{"compound": "Si(111) with one F on each top Si atom", "system": "etch step (*Si)3Si• + CCl4(g) → (*Si)3SiCl + CCl3(g) (the dangling bond taking Cl from CCl4), 1.15 nm² cell", "method": "r2SCAN+rVV10", "remark": "this method missed its lab check on barriers; no saddle was found; semilocal DFT tends to lower or remove radicals' barriers; the barrier from the intact adsorbed state is unknown", "energy barrier from the start of the reaction path [eV]": 0.00, "effective barrier including desorption, defined as the largest rise from any state to a later state [eV]": 0.27}
{"compound": "SiO2(101) surface (α-cristobalite) bearing 4.9 OH/nm² as single silanols", "system": "reaction O-H* + Si(OEt)4 → O-Si(OEt)3* + EtOH (first ligand exchange), 1.63 nm² cell", "method": "rev-vdW-DF2//r2SCAN+rVV10", "remark": "r2SCAN+rVV10 missed its lab check on barriers", "E_a from the adsorbed state [eV]": 1.25, "transition state energy with respect to the isolated reactants [eV]": 0.06, "ΔE‡_rev (adsorbed products) [eV]": 1.36}
{"compound": "β-Si3N4(0001) (OH: 6.0 nm⁻², NH: 6.0 nm⁻²)", "system": "etch step (*N)2(*NH)Si(OH) + H2O(g) → (*N)2Si(OH)2···*NH2 (H2O adding across the Si-N back bond (to *NH), with a neighbouring group of the surface as the proton's relay), 1.50 nm² cell", "method": "rev-vdW-DF2//r2SCAN+rVV10", "remark": "r2SCAN+rVV10 missed its lab check on barriers; the surface is metastable, as it has a lower form", "E_a (from the adsorbed state) [eV]": 1.71, "barrier height relative to the separated reactants [eV]": 1.13, "energy barrier for the reverse reaction [eV]": 0.22}
{"compound": "Ge(100)-(2×1), with one H on each dimer atom", "system": "reaction Ge-H* + PCl3 → Ge-Cl* + PHCl2, 1.28 nm² cell", "method": "optB88-vdW//r2SCAN+rVV10", "remark": "r2SCAN+rVV10 missed its lab check on barriers", "activation barrier relative to the adsorbed state [eV]": 0.97, "TS energy relative to separated reactants [eV]": 0.56}
{"compound": "otherwise H-passivated Si(001)-2×1 surface", "system": "reaction Br* + H* → HBr(g) (recombinative desorption) at neighbouring atoms of two dimers in one row (Ge-Br and Ge-H), 2.36 nm² cell", "method": "HSE06-D3(BJ)//r2SCAN+rVV10", "remark": "r2SCAN+rVV10 missed its lab check on barriers; no saddle was found", "energy barrier [eV]": 2.65}
{"compound": "a-TiO2 (4.1 OH/nm²)", "system": "reaction O-H* + HfCp2Cl2 → O-Hf(C5H5)2Cl* + HCl (HfCp2Cl2 = dichlorobis(cyclopentadienyl)hafnium), 1.46 nm² cell", "method": "HSE06-D3(BJ)//r2SCAN+rVV10", "remark": "r2SCAN+rVV10 missed its lab check on barriers; a lower path may exist; one patch of a glass that a learned potential made; the saddle covers only part of the step", "activation barrier relative to the adsorbed state [eV]": 0.74, "TS energy relative to separated reactants [eV]": -0.92}
{"compound": "stepped (0001) surface of 4H-SiC (bilayer step height), all other surface sites capped by H", "system": "reaction SiH2(g) → SiH2* (addition to dangling bonds; the Si atom bridges the two sites) at two neighbouring atoms of a step's edge (bare C and bare C), 2.62 nm² cell", "method": "HSE06-D3(BJ)//r2SCAN+rVV10", "remark": "r2SCAN+rVV10 missed its lab check on barriers; a lower path may exist; a spin crossing wasn't calculated", "E_a from the adsorbed state [eV]": 0.06, "activation energy for the back reaction [eV]": 0.50}
{"compound": "InGaZnO4 with an amorphous structure", "system": "reaction In-O + H2O → In-OH + H-O of one molecule with one In-O bond, at one 2.19 Å bond picked as typical, with the attacked In bonded to 6 O, and the leaving O to 4 In at angles of 108°, 112° and 139° to the bond", "method": "r2SCAN+rVV10", "remark": "barely checked against measurements; a learned potential made the glass; other bonds change too; probably about 0.2 eV too low, to judge by coupled cluster on molecules; the search is unsure in glasses with a metal; includes the molecule's move from another atom, where it may react more easily; the attacked bond doesn't fully break", "ΔE‡ relative to the molecule's lowest minimum beside the bond [eV]": 0.97}